Computed values

Compound; Space group; System; Functional; Remark; Hole mass (harmonic mean over directions) [m_e]
Cd2TeSe; P-4m2; -; GLLB-SC; -; 0.207
CsTl2H3F6; C2/m; -; DFT-r2SCAN; doubtful; 2.746
Nb2Ir2GaSb; I-42d; -; DFT-r2SCAN; -; 0.418
AsSe2; C2/m; free-standing 2D crystal, 5-layer; r2SCAN+rVV10; -; 0.292